L12 Au3Cu
functional: DFT (r2SCAN)
lowest zone-centre optic mode frequency (negative when imaginary): 80.43 cm^-1